DFT results

With r2SCAN, we obtain for Al₂AsIn₂Sb₃ in C2 a longitudinal wave velocity of the polycrystalline aggregate of 4.318 km/s, a transverse acoustic velocity vT in polycrystalline form of 2.430 km/s and an elastic-constant Debye temperature TD of 258.0 K.
Calculations on CdKNaS₄Sn in I4̄ with r2SCAN yield a cell length a of 7.008 angstrom and a c-axis length of 8.722 angstrom.
Calculations on Ca₅MgS₂Te₄ in C2/m with PBEsol yield a volume per atom of 27.6 Å³/atom.
With r²SCAN-L, we obtain for Sr₅Ga₂Sn intermetallic in Fmmm a near-Fermi-level density of states (DOS, window half-width ≈ 0.4 eV) of 0.790 states/eV per atom.
Calculations on the (110) surface plane of Cr₃Rh₇ intermetallic in C2/m (14.4 Å film) with vdW-DF-cx (remark: not the ground state) yield a near-Fermi-level density of states (DOS, window half-width ≈ 0.2 eV) of 1.147 states/eV per atom, a spin polarisation of the electronic states near the Fermi level of 31.76 % and a largest on-site spin moment of 2.755 μ_B.
With PBEsol, we obtain for hafnium palladium antimonide (Hf₆PdSb) in Pm3̄ a volume per atom of 20.0 Å³/atom.
With r²SCAN+rVV10, we obtain for a platinum atom occupying a lithium lattice site (PtLi) in LiNbO3-type lithium tantalate (1 in 8) a total spin magnetic moment of the cell of 1 μ_B and a largest on-site spin moment of 0.637 μ_B.
With PBEsol, we obtain for Zn2GeSi2O8 in C2/m a volume per atom of 10.9 Å³/atom.
Calculations on Ca₆Pd₅ intermetallic in C2/m with PBEsol yield a near-Fermi-level density of states (DOS, window half-width ≈ 0.4 eV) of 0.386 states/eV per atom.
Calculations on the (112̄0) C₃Si₂Ta surface in P3m1 (7.0 Å film) with PBEsol yield a workfunction of 4.32 eV.
With HSE06, we obtain for the (101̄1) surface plane of iron antimonide (Fe₂Sb₃) in R3̄c (7.8 Å film) (remark: doubtful: it includes the strain energy of another functional's geometry) a surface energy of 0.38 J/m².
With HSE06, we obtain for the (110) surface of Ta5W4 in I4/mmm (13.7 Å film) a near-Fermi-level density of states (DOS, window half-width ≈ 0.2 eV) of 0.675 states/eV per atom.
With rev-vdW-DF2, we obtain for a bismuth atom occupying a molybdenum lattice site (BiMo) (site 2 of 2) in zirconium molybdenum sulfide (ZrMo₃S₈) in P6̄m2 (1 in 9) a near-Fermi-level density of states (DOS, window half-width ≈ 0.4 eV) of 0.245 states/eV per atom.
Calculations on the (010) surface plane of strontium calcium mercury arsenide (SrCaHgAs₂) in Cmc2₁ (17.0 Å film) with MACE-MPA-0 (machine-learned potential) yield a surface energy of 0.64 J/m².
As measured, CdGeAs2 (I-42d) has a formation enthalpy of -64.8 kJ/mol. Calculations on chalcopyrite cadmium germanium arsenide in I4̄2d with PET-MAD-S 1.6 (machine-learned potential) yield an E_f of -0.15 eV/atom.
With HSE12s, we obtain for a selenium atom occupying a tellurium lattice site (SeTe) (6-fold site) in potassium tritelluride (K₂Te₃) in Pnma (1 in 24) a calculated largest energy gap near the Fermi level of 1.128 eV and a calculated energy gap between occupied and unoccupied states of 1.128 eV.
Calculations on Nb₂Pd intermetallic in Fmmm with PBEsol yield a near-Fermi-level density of states (DOS, window half-width ≈ 0.2 eV) of 0.712 states/eV per atom and a mean Fermi speed of 5.101 10⁵ m/s.
Calculations on Sr6TiO8 in Fm-3m with SevenNet-l3i5+D3(BJ) (machine-learned potential) yield a volume per atom of 16.8 Å³/atom.
With vdW-DF2, we obtain for a sulfur atom occupying a selenium lattice site (SSe) in zirconium zinc selenide (Zr₃Zn₄Se) in I4/mcm (1 in 4) (remark: doubtful: it includes the strain energy of another functional's geometry) a ΔE_sub of -1.28 eV.
Calculations on the (101) surface plane of barium scandium arsenide (BaSc₂As₂) in I4/mmm (8.3 Å film) with SCAN+rVV10 yield a near-Fermi-level density of states (DOS, window half-width ≈ 0.2 eV) of 1.000 states/eV per atom.
Calculations on a neutral Ga vacancy (next to 1 Ga and 1 Pt) in Y3PtGa3 in P-1 (28-atom cell) with PBEsol yield a near-Fermi-level density of states (DOS, window half-width ≈ 0.4 eV) of 0.765 states/eV per atom.
With r2SCAN, we obtain for the (110) surface plane of La₃Ir₃Ga₂ intermetallic in Cmcm (7.8 Å film) a surface energy of 1.15 J/m².
With HSE06, we obtain for BaLa3In2 in Pmc21 a near-Fermi-level density of states (DOS, window half-width ≈ 0.4 eV) of 0.769 states/eV per atom.
With MACE-MPA-0 (machine-learned potential), we obtain for BaIrO₆Sb in P312 an E_f of -1.73 eV/atom.